First-principles data

a-InGaZnO4 (6.9 OH/nm²), band of the Ga-O stretch of OH bonded to Ga (the higher in wavenumber of 2 such; one mode per cell) at the reacting site before the step O-H* + O-ZnEt* → (O)2Zn* + C2H6 (earlier: ZnEt2 binds at O-H and loses Et as C2H6), 1.2 nm² cell by r2SCAN+rVV10 (remark: such values missed their lab check in r2SCAN+rVV10; one small patch, and a learned potential made the glass) => harmonic frequency 685 cm-1, harmonic freq. (deuterated, H → D) 669 cm-1
monoclinic zirconium dioxide, F(O)-Ga(Zr) pair, charge -1, spin 1/2, on the O site with 3 Zr at a mean 2.09 Å, about C1 symmetry, nucleus: O with 1 Ga at 1.92 Å and 2 Zr at 2.01 to 2.11 Å, 1.92 Å from the atom with the most spin by r2SCAN on HSE06 geometries (remark: this charge is never the stable one) => ¹⁷O NQCC -1.84 MHz, ∫(ρ↑ − ρ↓) dV over the atom's Voronoi cell 0.048 electrons
monoclinic gallium(III) oxide, Au(Ga), charge -1, spin 1/2, on the Ga site with 6 O at a mean 2.00 Å, about C1 symmetry, nucleus: Au with 5 O at 2.09 to 2.42 Å, part of the defect and with the most spin by DD-PBE0 on HSE06 geometries (remark: transition-metal guests' couplings missed their lab check; the orbital term is left out, and may be large) => isotropic hyperfine parameter a for ¹⁹⁷Au -196 MHz, ¹⁹⁷Au anisotropic hyperfine coupling b (A_∥ = a + 2b) -26.9 MHz
interstitial Ga near the interface of amorphous HfO2 on amorphous In3GaZn2O8, 0.0 Å into the amorphous In3GaZn2O8 from interface 2, bonded to 4 O at charge +3, bonded to 1 Ga + 3 O at charge +1 by HSE06 (remark: one site in one model; includes a wider rearrangement of the stack; not converged with the cell's size; this method missed its lab check) => defect effective U parameter centered on charge state +2 -1.91 eV
HCOO adsorbed on Rh(111) precovered with 1.9 (MeCp) per nm², 1.57 nm² cell by r2SCAN+rVV10//rev-vdW-DF2 (remark: the same calculation in rev-vdW-DF2 missed its lab check on clean surfaces; the slab's lower magnetic state isn't used; the clean surface's cell may differ in width) => change in E_ads with respect to the pristine surface (positive = less strongly bound) -0.10 eV
loss of H⁺ from the neutral complex [Ca(C6H6O7)(H2O)5] to give [Ca(C6H5O7)(H2O)5]⁻ in water, ligand, in any protonation state: citrate by r2SCAN-D4/SMD//B3LYP-D4 with no outer waters and a literature proton hydration energy (remark: the same calculation in ωB97M-V/SMD missed its lab check; the method's mean absolute error on like measurements is 4.0 log units) => ionisation constant pKa at 25 °C 7.2
gaseous Nb(tBu)F4, name: (tert-butyl)tetrafluoroniobium by binary-encounter-Bethe (BEB) theory on Hartree-Fock orbitals with an ωB97M-V threshold (remark: not checked against measurements) => total electron-impact ionization cross section Q_ion(70 eV) 15.9 Å², total electron-impact ionization cross section Q_ion(100 eV) 16.5 Å², total electron-impact ionization cross section Q_ion(200 eV) 14.3 Å², total electron-impact ionization cross section Q_ion(500 eV) 9.01 Å², total electron-impact ionization cross section Q_ion(1000 eV) 5.63 Å²
wurtzite AlN (P63mc), B on Al's site next to Si on Al's site, charge -1, atom: B with 3 N at 1.66 to 1.68 Å and 2 Al at 2.19 to 2.21 Å, part of the defect by r2SCAN ΔSCF (remark: such values missed their lab check, which had only other elements) => B 1s BE shift referenced to the boron-on-aluminum defect with charge 0 -3.22 eV, B 1s initial-state CLS vs. B_Al (q = 0) -2.77 eV, B 1s XPS shift due to final-state effects (referenced to boron substituting for aluminum in the 0 charge state) -0.45 eV
the reaction HCl* → Cl* + H* on Al/Cu-terminated θ-CuAl2(101) by r2SCAN+rVV10//rev-vdW-DF2 (remark: the same calculation in rev-vdW-DF2 missed its lab check) => activation energy from the adsorbed reactant 0.09 eV, E_a,app (from the gas-phase reactant) -0.16 eV
(0001) face of beta-Si3N4 carrying 6.0 NH2 and 6.0 NH groups per square nanometer, etch step (*N)2(*NH)Si(CH3) + HCl(g) → (*N)2(*NH)SiCl + CH4(g) (HCl replacing CH3), 1.50 nm² cell by HSE06-D3(BJ)//r2SCAN+rVV10 (remark: r2SCAN+rVV10 missed its lab check on barriers; a higher saddle may lie on the way; the saddle may be that of another motion) => saddle-point energy relative to the separated-reactant asymptote 1.02 eV, backward activation energy E_a,b (adsorbed products as reference) 2.44 eV
NO on Ru(0001) with 2.0 preadsorbed CH2CHCHCH2 per nm², 1.02 nm² cell by rev-vdW-DF2 => sum of net atomic Bader charges over the adsorbate -0.77 e, Δφ on adsorption 0.34 eV, highest unscaled harmonic adsorbate frequency ω_max 1326 cm-1
α-cristobalite SiO2(101) with 4.9 single silanols per nm², band of the Si-O stretch of OH bonded to Si (mixed with the motion of the slab's own bonds; the lower in wavenumber of 2 such; one mode per cell) at the reacting site before the step Hf-O-H* + SiMe3(NMe2) → Hf-O-SiMe3* + HNMe2 (earlier: HfCl4 binds at O-H and loses Cl as HCl, then H2O replaces the grafted group's Cl with OH, releasing HCl (three times)), 1.6 nm² cell by r2SCAN+rVV10 (remark: such values missed their lab check in r2SCAN+rVV10) => harmonic frequency 909 cm-1, harmonic freq. (deuterated, H → D) 918 cm-1
pristine aluminum (111) substrate, Pt atom (in C8H13Pt; bonded to 7 C, and to Al of the surface) of the adsorbed product of the step Pt(MeCp)Me3 → Pt(MeCp)Me2* + Me*, coverage 0.91 per nm² by r2SCAN ΔSCF on r2SCAN+rVV10 geometries (remark: not checked against measurements; the product may have lower forms; less sure for a transition metal in a compound) => core-level Pt 4f7/2 binding-energy shift (relative to Pt bonded to 8 C in gaseous Pt(MeCp)Me3, after adding the adsorbate-free surface's work function) -2.07 eV, initial-state part of the Pt 4f7/2 shift (relative to Pt bonded to 8 C in gaseous Pt(MeCp)Me3, after adding the adsorbate-free surface's work function) 0.13 eV, final-state (screening) part of the Pt 4f7/2 shift (relative to Pt bonded to 8 C in gaseous Pt(MeCp)Me3, after adding the adsorbate-free surface's work function) -2.20 eV
wurtzite GaN (P63mc), As on N's site next to Li on Ga's site, charge +1, spin 1/2, about C1 symmetry, nucleus: Li with 3 N at 1.89 to 2.06 Å, 1 As at 2.32 Å and 3 Ga at 2.41 to 2.58 Å, part of the defect, 2.32 Å from the atom with the most spin by PBEsol on HSE06 geometries (remark: a lower, rearranged state exists; the sign means little, as η is near 1) => ⁷Li quadrupolar coupling constant C_Q 0.34 MHz
alpha-Al2O3 (R-3c), interstitial Au, charge 0, spin 1/2, about C1 symmetry, nucleus: Al with 5 O at 1.77 to 2.10 Å, 2.41 Å from the atom with the most spin by DD-PBE0 on HSE06 geometries (remark: this charge is never the stable one; the isotropic part lacks core polarization) => ²⁷Al isotropic hyperfine coupling constant 90.8 MHz, ²⁷Al anisotropic hyperfine constant b (A∥ = a + 2b) 5.61 MHz
the intermediate in the aqueous cleavage of the Ge-Se bond of GeH2(OH)-SeGeH3 (a cluster model of GeSe) by HCl, 3 further explicit waters, etchant at 1 mol/L, its parts already together, associative path; at this point: adduct by ωB97M-V/SMD//B3LYP-D4 => Wiberg bond order between the central Ge and the leaving Se 0.94, net atomic charge of the germanium centre from intrinsic atomic orbitals 0.78 e, IAO atomic charge on the departing Se atom -0.35 e, Wiberg bond index of the newly formed Ge–Cl bond 0.27